First-principles data

Within RPBE on r2SCAN geometries, vacancy-mediated migration of Mg in NbAl<sub>3</sub> (space group I4/mmm, #139) (substituting for Al, as a complex with a vacant Al site) (remark: not checked against measurements; activation energies built on it missed their lab check) is found to have a migration energy in the (001) plane of 0.97 eV, an upper bound on the barrier to 3D long-range migration, E<sub>m</sub> of 1.35 eV and an E<sub>saddle</sub>,max (solute hops) − E<sub>min</sub> (solute–vacancy pair) of 0.79 eV. Within r2SCAN meta-GGA, vacancy-mediated migration of Ge in ZrC (space group Fm-3m, #225) (substituting for Zr, as a complex with a vacant Zr site) (remark: not checked against measurements; a lower path may be missing; activation energies built on it missed their lab check) is found to have an activation energy for migration in three dimensions of 4.70 eV and an E<sub>saddle</sub>,max (solute hops) − E<sub>min</sub> (solute–vacancy pair) of 1.48 eV. Within DFT (PBEsol), Ge migration by the interstitial mechanism in wurtzite BeO (space group P63mc) (path: the lowest for long-range travel within one plane, charge 0) (remark: not checked against measurements) is found to have an E<sub>m</sub> of 0.81 eV. Ru migration by the interstitial mechanism in Ta4N3 (space group I4/mmm) (vacancy-ordered rock-salt structure) was studied in RPBE on r2SCAN geometries (remark: not checked against measurements; a lower path may be missing), where its migration energy in the (001) plane equals 2.62 eV, its activation energy for migration in three dimensions equals 3.16 eV and its transition-state solution energy of Ru, highest saddle, vs. elemental bulk Ru equals 8.33 eV. Interstitial Mg (Mg<sub>i</sub>) diffusion in Mo<sub>2</sub>C (space group Pbcn, #60) (lattice constants a < c < b) was studied in optB86b-vdW on r2SCAN geometries (remark: not checked against measurements), where its migration barrier E<sub>m</sub> (∥ [001]) equals 0.84 eV, its activation energy for migration in three dimensions equals 1.87 eV and its transition-state solution energy of Mg, highest saddle, vs. elemental bulk Mg equals 6.32 eV. Interstitial Be (Be<sub>i</sub>) diffusion in ZrSiO<sub>4</sub> (space group I4<sub>1</sub>/amd, #141) (path: the lowest for long-range travel along one line, charge +2) was studied in DFT (PBEsol) (remark: not checked against measurements), where its E<sub>m</sub> equals 0.33 eV, its migration volume (positive if pressure raises the barrier) equals 0.6 Å^3, its dE_m/dε for in-plane biaxial strain, (001) plane (ε > 0 in tension) equals -25 meV/%, its lower limit over orientations of the slope of hopping barrier versus tensile strain, uniaxial loading along [100] equals -17 meV/% and its (∂E<sub>m</sub>/∂ε)_max over orientations, uniaxial stress along [100], tension positive equals -7 meV/%. Within r2SCAN meta-GGA, interstitial Ir (Ir<sub>i</sub>) diffusion in MoC (space group P-6m2, #187) (remark: not checked against measurements) is found to have a migration energy in the (001) plane of 1.08 eV, an upper bound on the barrier to 3D long-range migration, E<sub>m</sub> of 3.08 eV, a transition-state solution energy of Ir, highest saddle, vs. elemental bulk Ir of 10.65 eV, a true interstitial energy above the ground-state configuration on a host lattice site of 0.51 eV and a migration barrier for purely interstitial diffusion, without occupying a host lattice site of 4.43 eV. Within optB86b-vdW on r2SCAN geometries, Y migration by the vacancy mechanism in TiB2 (space group P6/mmm) (on Ti's site, paired with a vacancy of Ti) (remark: not checked against measurements; activation energies built on it missed their lab check) is found to have a migration energy in the (001) plane of 5.75 eV, an upper bound on the barrier to 3D long-range migration, E<sub>m</sub> of 10.62 eV and an E<sub>saddle</sub>,max (solute hops) − E<sub>min</sub> (solute–vacancy pair) of 4.52 eV.